Within r2SCAN+rVV10, the reaction O-H* + HfCp(OMe)3 → O-Hf(C5H5)(OMe)2* + MeOH (HfCp(OMe)3 = (cyclopentadienyl)trimethoxohafnium) at a full inhibitor layer of (dimethylamino)trimethylsilane (bound by SiMe3(NMe2) + H* → SiC3H9* + C2H7N; 2.5 per nm²) on amorphous HfO₂ with 6.7×10¹⁴ OH/cm² (in-plane cell area 1.19 nm²) (remark: one patch of a glass that a learned potential made) is found to have a Bader charge of the reacting H atom at the transition state of 0.64 e and a Bader charge of the reacting Hf atom at the transition state of 2.53 e.